Relaxed structures from a DFT study of interstitial Ni at the Ga core of the Frank partial of vacancy type in GaAs (F-43m)

They can include metastable forms and reference structures, such as a clean host or a free molecule. Learned potentials proposed many of the starting structures, and made any amorphous part.

The defect in the dipole's cell (As308Ga308Ni, charge -2), relaxed in r2SCAN:
617
Lattice="21.3215 -21.2769 -1.8854 20.0624 21.2769 1.9412 0 0 16.0337" pbc="T T T"
Ga 26.451 -1.243 -0.051
As 23.963 -11.874 0.047
Ga 26.283 -11.031 0.024
As 26.288 -8.578 0.028
Ga 21.703 -7.743 0.046
Ga 28.536 -7.589 0.003
As 33.087 -7.516 0.028
Ga 7.855 -6.635 0.044
As 21.712 -5.3 0.042
As 28.494 -5.187 0.02
Ga 24.016 -4.521 0.025
As 7.905 -4.165 0.031
As 35.267 -3.747 0.043
Ga 10.269 -3.612 -0.033
Ga 3.342 -2.956 0.03
As 24.14 -2.091 0.008
As 3.489 -0.47 0.042
As 19.098 -18.344 0.094
Ga 21.482 -17.58 0.094
As 21.576 -15.117 0.072
Ga 23.933 -14.334 0.058
Ga 16.953 -14.08 0.078
As 17.003 -11.618 0.07
Ga 19.348 -10.937 0.063
Ga 12.422 -10.394 0.08
As 19.38 -8.489 0.058
As 12.439 -7.939 0.089
Ga 14.809 -7.384 0.057
Ga 35.264 -6.277 0.054
As 14.843 -4.953 0.058
Ga 17.191 -4.326 0.061
Ga 37.618 -2.858 0.054
As 17.253 -1.909 0.083
Ga 19.576 -1.179 0.059
Ga 12.694 -0.594 0.09
As 37.702 -0.359 0.051
As 30.501 0.527 0.194
Ga 14.956 2.111 0.21
Ga 30.428 -3.712 0.274
Ni 29.484 -1.533 0.891
As 12.599 1.736 0.864
Ga 9.47 7.57 1.785
As 7.354 6.185 1.936
As 14.093 7.642 1.922
As 9.525 10.023 1.872
As 16.304 11.017 1.949
Ga 11.696 11.296 1.911
Ga 27.453 -14.283 2.033
As 27.468 -11.784 2.037
Ga 29.68 -10.613 2.011
As 29.751 -8.159 2.029
Ga 25.131 -7.785 2.037
Ga 31.915 -6.843 2.028
As 25.092 -5.35 2.044
Ga 27.342 -4.453 2.026
As 4.496 -3.833 2.032
Ga 6.884 -3.162 2.033
Ga 34.038 -2.974 2.049
As 27.544 -2.038 2.008
Ga 23.038 -1.265 2.036
As 7.165 -0.649 2.021
As 34.064 -0.298 2.048
Ga 4.804 0.32 2.02
As 23.001 1.168 2.036
Ga 25.321 1.926 2.025
As 4.962 2.821 2.009
Ga 7.369 3.612 2.015
As 32.189 3.586 2.031
Ga 34.57 4.071 2.028
As 25.31 4.343 2.02
As 18.539 4.518 2.036
Ga 27.655 4.919 2.025
Ga 20.83 5.295 2.018
As 34.664 6.553 2.016
As 27.72 7.359 2.009
As 20.845 7.737 1.988
Ga 30.094 7.882 2.02
Ga 23.16 8.473 1.994
Ga 16.336 8.575 1.96
As 30.114 10.338 2.005
As 23.183 10.919 1.981
Ga 25.521 11.603 1.991
Ga 18.607 11.861 1.963
As 25.554 14.053 1.979
As 18.63 14.318 1.955
Ga 20.968 15.101 1.966
As 21.036 17.562 1.959
As 22.672 -18.407 2.103
Ga 17.928 -17.492 2.098
As 25.112 -15.145 2.066
As 18.056 -15.011 2.082
Ga 20.414 -14.279 2.079
As 20.469 -11.817 2.067
As 13.541 -11.325 2.073
Ga 22.804 -11.05 2.055
Ga 15.894 -10.709 2.074
As 22.823 -8.599 2.05
As 15.918 -8.259 2.073
As 8.948 -7.558 2.057
Ga 18.267 -7.617 2.064
Ga 11.299 -6.958 2.064
As 18.294 -5.182 2.065
As 11.314 -4.474 2.068
Ga 20.613 -4.45 2.052
As 31.927 -4.375 2.076
Ga 13.724 -4.113 2.062
As 20.711 -2.016 2.052
As 13.697 -1.718 2.067
Ga 16.076 -1.08 2.067
Ga 38.942 0.45 2.052
Ga 31.942 1.135 2.074
As 16.258 1.311 2.083
Ga 18.528 2.087 2.051
Ga 13.995 5.25 2.124
As 11.569 4.74 2.532
Ga 29.935 -1.633 3.186
As 12.744 1.496 3.38
As 10.846 6.876 3.659
Ga 12.9 8.262 3.908
As 12.894 10.688 3.931
As 15.145 14.238 3.945
As 17.493 17.595 3.948
As 19.963 20.875 3.949
Ga 26.278 -11.02 4.043
As 26.293 -8.561 4.043
As 12.438 -7.932 4.044
Ga 28.527 -7.528 4.029
As 28.51 -5.126 4.043
Ga 30.572 -3.788 4.044
Ga 3.343 -2.959 4.028
Ga 19.547 -1.172 4.029
As 3.495 -0.475 4
Ga 1.155 0.396 3.996
As 30.605 0.537 4.028
Ga 35.357 0.507 4.036
As 26.412 1.122 4.04
Ga 21.869 2.009 4.036
Ga 15.044 2.102 4.02
As 8.549 2.616 4.043
As 35.613 3.05 4.038
Ga 3.74 3.655 3.995
As 28.744 4.099 4.046
As 21.917 4.446 4.028
Ga 24.228 5.179 4.035
Ga 17.435 5.338 4.04
As 31.202 6.957 4.03
Ga 33.568 7.49 4.025
As 24.269 7.614 3.998
As 17.439 7.772 3.983
Ga 26.608 8.27 3.992
Ga 19.735 8.579 3.994
As 26.634 10.708 3.989
As 19.745 11.029 3.974
Ga 29.005 11.26 4.004
Ga 15.127 11.761 3.953
Ga 22.07 11.793 3.982
As 22.113 14.251 3.972
Ga 24.464 14.969 3.984
Ga 17.457 15.125 3.957
Ga 19.859 18.396 3.957
As 19.102 -18.344 4.106
Ga 21.486 -17.582 4.109
As 21.577 -15.118 4.085
Ga 23.933 -14.335 4.074
Ga 16.934 -14.106 4.084
As 23.961 -11.871 4.061
As 16.993 -11.639 4.075
Ga 19.339 -10.948 4.071
Ga 12.426 -10.387 4.062
As 19.373 -8.499 4.067
Ga 21.698 -7.751 4.058
As 33.077 -7.494 4.051
Ga 14.804 -7.367 4.082
Ga 7.847 -6.63 4.06
Ga 35.268 -6.275 4.058
As 21.703 -5.308 4.06
As 14.829 -4.931 4.089
Ga 24.004 -4.527 4.059
Ga 17.181 -4.326 4.068
As 7.89 -4.157 4.063
As 35.282 -3.745 4.055
Ga 37.631 -2.856 4.066
As 24.142 -2.098 4.057
As 17.232 -1.908 4.05
Ga 26.465 -1.27 4.098
Ga 12.701 -0.787 4.128
As 37.711 -0.357 4.058
Ga 8.239 0.116 4.146
As 19.563 1.26 4.079
As 15.173 4.494 4.083
Ga 31.126 4.497 4.062
Ga 10.258 -3.637 4.174
Ga 11.027 3.089 4.246
As 10.344 -1.218 4.812
Ga 28.628 1.791 4.793
Ga 9.554 7.33 5.782
As 9.594 9.872 5.826
Ga 29.715 -10.66 5.95
As 7.342 6.149 5.898
As 13.997 7.505 5.939
Ga 11.69 11.296 5.933
Ga 27.489 -14.305 6.045
As 27.486 -11.801 6.033
As 29.774 -8.188 5.997
Ga 25.145 -7.754 6.047
Ga 31.886 -6.762 6.03
As 31.874 -4.251 6.05
As 4.459 -3.848 6.042
As 20.62 -2.029 6.043
Ga 22.928 -1.271 6.014
Ga 4.656 0.341 6.03
As 22.945 1.16 6.034
Ga 25.239 1.89 6.032
As 4.944 2.823 5.999
As 32.149 3.403 6.044
Ga 7.369 3.604 6.015
Ga 34.515 4.019 6.042
As 25.339 4.327 6.022
Ga 27.672 5.039 6.025
Ga 20.814 5.284 6.035
As 34.641 6.511 6.03
As 27.705 7.444 6.014
As 20.856 7.728 5.995
Ga 30.095 7.895 6.022
Ga 16.25 8.506 5.979
Ga 23.168 8.474 6
As 30.12 10.347 6.011
As 23.183 10.919 5.989
As 16.282 10.969 5.961
Ga 25.526 11.584 5.998
Ga 18.588 11.837 5.974
As 25.553 14.04 5.991
As 18.622 14.301 5.964
Ga 20.962 15.093 5.973
As 21.035 17.557 5.962
As 22.683 -18.406 6.117
Ga 17.923 -17.493 6.106
As 25.131 -15.146 6.075
As 18.051 -15.011 6.092
Ga 20.41 -14.277 6.086
As 20.47 -11.814 6.076
As 13.524 -11.315 6.078
Ga 22.805 -11.04 6.064
Ga 15.885 -10.73 6.078
As 22.834 -8.586 6.061
As 15.911 -8.286 6.074
As 8.961 -7.566 6.062
Ga 18.256 -7.63 6.071
Ga 11.347 -7.087 6.076
As 25.145 -5.312 6.055
As 18.273 -5.197 6.071
As 11.4 -4.659 6.081
Ga 20.585 -4.463 6.058
Ga 27.404 -4.358 6.067
Ga 13.737 -4.01 6.096
Ga 6.825 -3.162 6.064
Ga 34.06 -2.964 6.058
As 27.696 -1.954 6.138
As 13.847 -1.566 6.135
Ga 16.199 -1.038 6.076
As 6.915 -0.633 6.083
As 34.141 -0.347 6.058
Ga 38.955 0.449 6.063
Ga 31.935 0.839 6.058
As 16.058 1.364 6.127
Ga 18.393 2.101 6.07
As 18.511 4.528 6.064
Ga 13.902 5.06 6.071
As 12.104 3.423 6.382
As 10.375 -1.182 7.338
Ga 28.595 1.779 7.275
As 10.7 6.857 7.839
Ga 12.834 8.183 7.935
As 12.88 10.639 7.937
Ga 26.285 -11.033 8.042
As 26.291 -8.581 8.044
Ga 28.544 -7.614 8.02
As 33.069 -7.468 8.035
As 28.539 -5.219 8.026
Ga 23.981 -4.54 8.046
As 7.905 -4.165 8.048
Ga 10.269 -3.612 7.983
Ga 3.342 -2.955 8.049
As 23.975 -2.114 8.032
Ga 26.249 -1.336 8.004
Ga 8.327 0.213 7.961
Ga 1.151 0.398 8.039
As 30.531 0.477 8.046
As 26.374 1.078 8.015
As 19.569 1.254 8.043
Ga 21.874 2.004 8.044
As 8.579 2.824 8.043
As 35.611 3.04 8.045
Ga 3.76 3.655 8.005
As 28.723 4.089 8.013
As 21.925 4.443 8.033
Ga 31.109 4.478 8.018
Ga 24.232 5.181 8.009
As 31.194 6.941 8.02
Ga 33.556 7.492 8.026
As 24.266 7.615 8.01
As 17.448 7.771 7.979
Ga 26.606 8.266 8.032
Ga 19.742 8.577 7.989
As 26.631 10.703 8.012
As 19.745 11.026 7.98
Ga 29 11.255 8.013
Ga 15.11 11.748 7.957
Ga 22.069 11.789 7.99
As 15.14 14.233 7.952
As 22.103 14.245 7.981
Ga 24.451 14.959 7.988
Ga 17.457 15.122 7.965
As 17.502 17.594 7.958
Ga 19.87 18.399 7.967
As 19.991 20.878 7.958
As 19.095 -18.345 8.114
Ga 21.48 -17.58 8.113
As 21.575 -15.117 8.089
Ga 23.932 -14.334 8.075
Ga 16.937 -14.098 8.095
As 23.964 -11.874 8.064
As 16.992 -11.634 8.087
Ga 19.338 -10.949 8.08
Ga 12.419 -10.4 8.094
As 19.367 -8.503 8.075
As 12.434 -7.944 8.105
Ga 21.689 -7.758 8.064
Ga 14.804 -7.389 8.074
Ga 7.855 -6.634 8.06
Ga 35.269 -6.271 8.069
As 21.685 -5.32 8.061
As 14.835 -4.958 8.074
Ga 17.182 -4.33 8.079
Ga 30.565 -3.836 8.063
As 35.281 -3.744 8.068
Ga 37.632 -2.858 8.075
As 17.231 -1.912 8.097
Ga 29.478 -1.705 8.111
Ga 19.546 -1.177 8.072
Ga 12.698 -0.595 8.106
As 3.489 -0.47 8.06
As 37.712 -0.36 8.071
Ga 35.358 0.5 8.074
As 15.115 4.51 8.115
Ga 17.391 5.34 8.074
Ga 14.958 2.107 8.228
Ga 10.728 4.356 8.155
As 12.6 1.735 8.882
Ga 9.471 7.571 9.8
As 27.622 -1.96 9.919
As 14.096 7.639 9.94
As 9.529 10.026 9.886
Ga 11.687 11.326 9.92
Ga 27.454 -14.285 10.049
Ga 29.686 -10.623 10.03
As 29.761 -8.169 10.045
Ga 25.145 -7.76 10.048
As 25.138 -5.318 10.039
Ga 27.395 -4.371 9.991
As 31.906 -4.316 10.044
As 4.497 -3.834 10.05
As 7.166 -0.649 10.038
Ga 4.805 0.32 10.038
Ga 31.879 1.02 10.025
Ga 25.317 1.933 10.021
As 4.962 2.821 10.027
As 32.157 3.502 10.035
Ga 7.37 3.612 10.032
Ga 34.537 4.038 10.045
As 25.301 4.346 10.032
Ga 27.647 4.915 10.036
Ga 20.831 5.294 10.036
As 7.355 6.186 9.953
As 34.646 6.526 10.032
As 27.718 7.354 10.021
As 20.845 7.736 10.006
Ga 30.093 7.869 10.026
Ga 23.159 8.474 10.01
Ga 16.338 8.575 9.977
As 30.113 10.328 10.016
As 23.182 10.92 9.998
As 16.306 11.017 9.967
Ga 25.521 11.603 10.005
Ga 18.609 11.861 9.981
As 25.554 14.053 9.994
As 18.63 14.317 9.975
Ga 20.968 15.102 9.984
As 21.036 17.563 9.979
As 22.672 -18.407 10.12
Ga 17.919 -17.494 10.116
As 25.112 -15.146 10.082
As 18.054 -15.011 10.1
Ga 20.413 -14.277 10.095
As 20.472 -11.814 10.083
As 27.47 -11.787 10.053
As 13.538 -11.328 10.088
Ga 22.809 -11.043 10.07
Ga 15.891 -10.712 10.09
As 22.834 -8.588 10.064
As 15.913 -8.262 10.089
As 8.948 -7.559 10.071
Ga 18.262 -7.622 10.081
Ga 11.298 -6.958 10.079
Ga 31.907 -6.809 10.054
As 18.283 -5.187 10.084
As 11.313 -4.475 10.085
Ga 20.599 -4.455 10.071
Ga 13.723 -4.113 10.08
Ga 6.885 -3.162 10.05
Ga 34.047 -2.96 10.069
As 20.649 -2.019 10.076
As 13.697 -1.719 10.088
Ga 22.952 -1.257 10.06
Ga 16.076 -1.081 10.092
As 34.059 -0.313 10.063
Ga 38.937 0.449 10.078
As 22.992 1.174 10.05
As 16.258 1.309 10.103
Ga 18.527 2.086 10.071
As 18.54 4.517 10.055
Ga 13.997 5.248 10.142
As 11.57 4.741 10.548
As 12.744 1.496 11.398
As 10.846 6.877 11.675
Ga 12.896 8.27 11.917
As 12.887 10.7 11.936
Ga 28.519 -7.553 12.036
As 28.49 -5.157 12.017
Ga 24.017 -4.521 12.047
Ga 30.582 -3.909 12.037
Ga 3.343 -2.959 12.046
As 24.124 -2.092 12.028
Ga 26.442 -1.275 11.99
As 3.495 -0.475 12.017
Ga 1.154 0.395 12.015
As 26.398 1.12 12.038
Ga 15.045 2.101 12.04
Ga 3.74 3.654 12.012
As 21.917 4.446 12.049
As 31.201 6.951 12.035
Ga 33.565 7.488 12.039
As 24.269 7.616 12.015
As 17.44 7.771 12.001
Ga 26.608 8.272 12.003
Ga 19.736 8.579 12.012
As 26.634 10.709 12.003
As 19.746 11.028 11.992
Ga 29.006 11.257 12.016
Ga 15.125 11.764 11.968
Ga 22.071 11.792 12
As 15.14 14.241 11.964
As 22.113 14.251 11.99
Ga 24.465 14.968 12.001
Ga 17.454 15.125 11.976
As 17.49 17.595 11.974
Ga 19.857 18.397 11.979
As 19.96 20.875 11.97
As 19.099 -18.345 12.121
Ga 21.483 -17.583 12.124
As 21.575 -15.118 12.101
Ga 23.931 -14.337 12.09
Ga 16.943 -14.092 12.101
As 23.959 -11.873 12.077
As 17 -11.629 12.092
Ga 26.274 -11.027 12.058
Ga 19.346 -10.941 12.087
Ga 12.428 -10.383 12.077
As 26.285 -8.57 12.055
As 19.379 -8.493 12.082
As 12.439 -7.928 12.061
Ga 21.704 -7.746 12.07
As 33.066 -7.491 12.07
Ga 14.805 -7.365 12.099
Ga 7.848 -6.632 12.076
Ga 35.256 -6.275 12.077
As 21.714 -5.304 12.068
As 14.828 -4.93 12.108
Ga 17.181 -4.325 12.089
As 7.891 -4.159 12.08
As 35.258 -3.746 12.084
Ga 37.612 -2.855 12.089
As 17.23 -1.907 12.082
Ga 19.542 -1.171 12.072
Ga 12.703 -0.787 12.148
As 37.689 -0.355 12.079
Ga 35.322 0.504 12.079
As 30.585 0.624 12.055
As 19.563 1.261 12.101
Ga 21.87 2.009 12.054
As 8.549 2.616 12.06
As 35.601 3.048 12.06
As 28.733 4.121 12.068
As 15.175 4.492 12.101
Ga 31.122 4.489 12.065
Ga 24.228 5.181 12.052
Ga 17.436 5.338 12.058
Ga 10.259 -3.637 12.191
Ga 8.24 0.116 12.163
Ga 11.027 3.09 12.263
Ga 30.028 -1.643 12.524
As 10.345 -1.218 12.83
Ga 28.595 1.821 12.818
Ga 9.555 7.33 13.801
As 9.593 9.87 13.848
As 7.342 6.147 13.916
As 13.995 7.509 13.948
Ga 11.686 11.3 13.941
As 27.481 -11.805 14.05
Ga 29.706 -10.663 13.971
As 29.76 -8.197 14.017
Ga 27.412 -4.373 14.041
As 27.707 -1.963 13.977
Ga 22.994 -1.274 14.043
Ga 4.657 0.341 14.046
Ga 25.239 1.893 14.034
As 4.945 2.822 14.015
Ga 7.369 3.603 14.032
As 25.345 4.331 14.037
Ga 27.672 5.062 14.048
As 34.652 6.534 14.047
As 27.705 7.463 14.031
As 20.858 7.728 14.014
Ga 30.097 7.9 14.031
Ga 16.249 8.508 13.994
Ga 23.171 8.473 14.019
As 30.122 10.352 14.024
As 23.184 10.917 14.006
As 16.28 10.971 13.976
Ga 25.527 11.583 14.014
Ga 18.587 11.838 13.99
As 25.554 14.039 14.008
As 18.621 14.301 13.981
Ga 20.96 15.093 13.99
As 21.035 17.557 13.981
As 22.683 -18.407 14.132
Ga 17.926 -17.489 14.121
As 25.129 -15.148 14.091
As 18.056 -15.005 14.108
Ga 20.413 -14.273 14.103
Ga 27.487 -14.307 14.062
As 20.473 -11.81 14.092
As 13.533 -11.298 14.096
Ga 22.808 -11.037 14.081
Ga 15.894 -10.718 14.095
As 22.838 -8.581 14.075
As 15.92 -8.275 14.091
Ga 25.148 -7.754 14.061
As 8.963 -7.566 14.079
Ga 18.266 -7.621 14.087
Ga 11.349 -7.086 14.094
Ga 31.883 -6.808 14.08
As 25.149 -5.309 14.054
As 18.288 -5.189 14.087
As 11.401 -4.658 14.099
Ga 20.604 -4.456 14.072
Ga 13.738 -4.008 14.115
As 4.46 -3.849 14.059
Ga 6.826 -3.163 14.08
Ga 33.981 -3.009 14.081
As 20.668 -2.023 14.069
Ga 16.2 -1.037 14.105
As 6.916 -0.633 14.099
As 34.081 -0.345 14.088
Ga 38.947 0.447 14.079
Ga 31.89 0.95 14.14
As 22.951 1.159 14.053
As 16.06 1.365 14.147
Ga 18.396 2.102 14.091
As 32.16 3.481 14.077
Ga 34.529 4.048 14.064
As 18.512 4.529 14.083
Ga 13.9 5.064 14.084
Ga 20.816 5.283 14.055
As 31.801 -4.338 14.152
As 13.848 -1.565 14.158
As 12.104 3.425 14.398
Ga 30.556 -1.673 14.88
Ga 28.623 1.818 15.3
As 10.373 -1.183 15.356
As 10.699 6.856 15.857
Ga 12.834 8.183 15.947
As 12.879 10.636 15.945
Ga 8.325 0.213 15.978
As 26.401 1.144 16.032
Ga 3.759 3.654 16.021
As 28.742 4.127 16.032
Ga 31.124 4.536 16.044
Ga 24.238 5.175 16.029
As 31.201 6.985 16.043
Ga 33.568 7.514 16.044
As 24.27 7.611 16.029
As 17.446 7.773 15.995
Ga 19.741 8.578 16.006
As 26.632 10.707 16.031
As 19.745 11.026 15.996
Ga 29.002 11.255 16.029
Ga 15.106 11.748 15.972
Ga 22.069 11.788 16.006
As 15.136 14.233 15.968
As 22.104 14.244 15.998
Ga 24.451 14.958 16.005
Ga 17.452 15.122 15.98
As 17.495 17.595 15.974
Ga 19.865 18.399 15.983
As 19.986 20.878 15.974
Ga 1.151 0.397 16.052
Ga 35.343 0.501 16.078
As 19.577 1.253 16.062
Ga 21.882 2.002 16.063
As 8.579 2.823 16.06
As 35.614 3.048 16.06
As 21.929 4.44 16.052
As 15.112 4.514 16.13
Ga 17.389 5.343 16.09
Ga 26.607 8.271 16.054
Ga 10.728 4.356 16.173
